Simulation summary

Q: What does r²SCAN give for an O atom (bonded to 1 Ga and 2 Zn; 3.64 Å from the defect) at interstitial H (charge +1; as a hydroxyl; nearest metals Ga at 2.4 Å, In at 2.7 Å, Ga at 3.3 Å, Zn at 3.5 Å and Ga at 3.7 Å) in amorphous InGaZnO4 of low density (4.75 g/cm³) (remark: not checked against measurements; a learned potential made the glass; without the cell's charged background, about 0.2 eV higher per unit of positive charge; with the core hole its sign may differ)?
A: The initial-state O 1s binding-energy shift (relative to its element's mean in the defect-free film) is -0.04 eV and the initial-state O 1s binding-energy shift (relative to the same atom without the defect) is 0.02 eV.

Task: estimate the r²SCAN result for an O atom (bonded to 1 Ga and 2 Zn; to 1 Ga and 3 Zn without the defect; 2.74 Å from the defect) at an O vacancy (charge +2; the missing O was bonded to 1 Ga and 3 Zn; nearest metals Zn at 2.0 Å, Zn at 2.5 Å, Zn at 2.7 Å, Ga at 2.8 Å and Ga at 3.1 Å) in amorphous In-Ga-Zn oxide (In:Ga:Zn = 1:3:6) (remark: not checked against measurements; a learned potential made the glass; includes a lasting rearrangement of the glass; without the cell's charged background, about 0.2 eV higher per unit of positive charge; with the core hole its sign may differ).
Answer: initial-state O 1s binding-energy shift (relative to its element's mean in the defect-free film) -0.31 eV and initial-state O 1s binding-energy shift (relative to the same atom without the defect) -0.24 eV

Q: What does r²SCAN give for an O atom (bonded to 2 Ga and 1 Zn; 3.35 Å from the defect) at an O vacancy holding one H (charge -1; as H on metal; the missing O was bonded to 1 In, 1 Ga and 2 Zn; nearest metals Zn at 1.9 Å, Zn at 1.9 Å, In at 2.5 Å, Ga at 2.9 Å and In at 3.4 Å) in amorphous multicomponent oxide with In, Ga and Zn cations in a mole ratio of 1:1:2 (remark: not checked against measurements; a learned potential made the glass; it may ionize in a larger cell; metals trap two of the electrons, and in HSE06 such forms are almost never as stable as charge +1; includes a lasting rearrangement of the glass; without the cell's charged background, about 0.2 eV higher per unit of positive charge; with the core hole its sign may differ)?
A: The initial-state O 1s binding-energy shift (relative to its element's mean in the defect-free film) is -0.38 eV and the initial-state O 1s binding-energy shift (relative to the same atom without the defect) is 0.11 eV.

Task: estimate the r²SCAN result for an O atom (bonded to 2 In, 1 Ga and 1 Zn; 3.43 Å from the defect) at interstitial H (charge -1; as H on metal; nearest metals Ga at 1.7 Å, Zn at 1.7 Å, In at 3.0 Å, Ga at 3.0 Å and In at 3.2 Å) in amorphous multicomponent oxide with In, Ga and Zn cations in a mole ratio of 2:2:1 (remark: not checked against measurements; a learned potential made the glass; usually not the lowest form at this charge; includes a lasting rearrangement of the glass; without the cell's charged background, about 0.2 eV higher per unit of positive charge; with the core hole its sign may differ).
Answer: initial-state O 1s binding-energy shift (relative to its element's mean in the defect-free film) 0.10 eV and initial-state O 1s binding-energy shift (relative to the same atom without the defect) 0.13 eV

Task: estimate the r²SCAN result for an O atom (bonded to 3 In and 1 Ga; 2.87 Å from the defect) at an O vacancy holding one H (charge +1; as H on metal; the missing O was bonded to 1 In, 1 Ga and 1 Zn; nearest metals Ga at 1.8 Å, In at 2.3 Å, Zn at 2.6 Å, Ga at 3.3 Å and Zn at 3.5 Å) in amorphous multicomponent oxide with In, Ga and Zn cations in a mole ratio of 2:1:1 (remark: not checked against measurements; a learned potential made the glass; without the cell's charged background, about 0.2 eV higher per unit of positive charge; with the core hole its sign may differ).
Answer: initial-state O 1s binding-energy shift (relative to its element's mean in the defect-free film) 0.54 eV and initial-state O 1s binding-energy shift (relative to the same atom without the defect) 0.07 eV

Task: estimate the r²SCAN result for an O atom (bonded to 2 Ga and 1 Zn; 2.46 Å from the defect) at interstitial H (charge -1; as H on metal; nearest metals Ga at 1.7 Å, Ga at 1.8 Å, Ga at 3.2 Å, Ga at 3.3 Å and Ga at 3.6 Å) in non-crystalline Ga-Zn oxide of metal composition Ga:Zn = 2:1 (remark: not checked against measurements; a learned potential made the glass; usually not the lowest form at this charge; includes a lasting rearrangement of the glass; without the cell's charged background, about 0.2 eV higher per unit of positive charge; with the core hole its sign may differ).
Answer: initial-state O 1s binding-energy shift (relative to its element's mean in the defect-free film) -0.31 eV and initial-state O 1s binding-energy shift (relative to the same atom without the defect) -0.55 eV

Task: estimate the r²SCAN result for an O atom (bonded to 3 In and 1 Ga; 3.20 Å from the defect) at an O vacancy (charge +2; the missing O was bonded to 3 In and 1 Ga; nearest metals In at 2.4 Å, In at 2.4 Å, In at 2.7 Å, Ga at 3.0 Å and Ga at 3.5 Å) in non-crystalline In-Ga oxide of metal composition In:Ga = 3:1 (remark: not checked against measurements; a learned potential made the glass; includes a lasting rearrangement of the glass; without the cell's charged background, about 0.2 eV higher per unit of positive charge; with the core hole its sign may differ).
Answer: initial-state O 1s binding-energy shift (relative to its element's mean in the defect-free film) 0.11 eV and initial-state O 1s binding-energy shift (relative to the same atom without the defect) -0.20 eV

Q: What does r²SCAN give for an O atom (bonded to 1 In and 2 Ga; 3.96 Å from the defect) at interstitial H (charge -1; as a hydroxyl; nearest metals In at 2.5 Å, In at 2.6 Å, In at 2.6 Å, Ga at 2.9 Å and In at 3.0 Å) in amorphous In-Ga-Zn oxide (In:Ga:Zn = 1:2:1) (remark: not checked against measurements; a learned potential made the glass; it may ionize in a larger cell; metals trap two of the electrons, and in HSE06 such forms are almost never as stable as charge +1; includes a lasting rearrangement of the glass; without the cell's charged background, about 0.2 eV higher per unit of positive charge; with the core hole its sign may differ)?
A: The initial-state O 1s binding-energy shift (relative to its element's mean in the defect-free film) is -0.46 eV and the initial-state O 1s binding-energy shift (relative to the same atom without the defect) is -0.11 eV.

Q: What does r²SCAN give for an O atom (bonded to 3 Ga; 3.56 Å from the defect) at an O vacancy holding one H (charge +1; as H on metal; the missing O was bonded to 1 In and 2 Ga; nearest metals Ga at 1.9 Å, Ga at 1.9 Å, In at 2.7 Å, Zn at 3.4 Å and In at 3.5 Å) in amorphous multicomponent oxide with In, Ga and Zn cations in a mole ratio of 1:3:2 (remark: not checked against measurements; a learned potential made the glass; without the cell's charged background, about 0.2 eV higher per unit of positive charge; with the core hole its sign may differ)?
A: The initial-state O 1s binding-energy shift (relative to its element's mean in the defect-free film) is 0.27 eV and the initial-state O 1s binding-energy shift (relative to the same atom without the defect) is -0.06 eV.

Task: estimate the r²SCAN result for an O atom (neighbours Zn at 1.94 Å (which has 4 O), Zn at 2.00 Å (4 O), In at 2.12 Å (6 O), In at 2.15 Å (6 O)) in amorphous In-Zn oxide (In:Zn = 1:3) (defect-free, quenched sample 4) (remark: not checked against measurements; a learned potential made the glass).
Answer: initial-state O 1s binding-energy shift (relative to its element's mean in the defect-free film) 0.08 eV

Task: estimate the r²SCAN result for an O atom (bonded to 4 In; to 3 In without the defect; 3.88 Å from the defect) at an O vacancy (charge +2; the missing O was bonded to 4 In; nearest metals In at 2.3 Å, In at 2.4 Å, In at 2.4 Å, In at 2.8 Å and In at 3.4 Å) in amorphous multicomponent oxide with In, Ga and Zn cations in a mole ratio of 10:1:1 (remark: not checked against measurements; a learned potential made the glass; without the cell's charged background, about 0.2 eV higher per unit of positive charge; with the core hole its sign may differ).
Answer: initial-state O 1s binding-energy shift (relative to its element's mean in the defect-free film) -0.18 eV and initial-state O 1s binding-energy shift (relative to the same atom without the defect) -0.04 eV

Q: What does r²SCAN give for an O atom (bonded to 2 In and 2 Zn; 2.87 Å from the defect) at an O vacancy holding one H (charge -1; as H on metal; the missing O was bonded to 2 In and 1 Zn; nearest metals In at 1.9 Å, Zn at 2.1 Å, In at 2.2 Å, In at 3.2 Å and Zn at 3.6 Å) in non-crystalline In-Zn oxide of metal composition In:Zn = 1:1 (remark: not checked against measurements; a learned potential made the glass; the structure isn't a minimum in HSE06; it may ionize in a larger cell; metals trap two of the electrons, and in HSE06 such forms are almost never as stable as charge +1; without the cell's charged background, about 0.2 eV higher per unit of positive charge; with the core hole its sign may differ)?
A: The initial-state O 1s binding-energy shift (relative to its element's mean in the defect-free film) is 0.48 eV and the initial-state O 1s binding-energy shift (relative to the same atom without the defect) is -0.05 eV.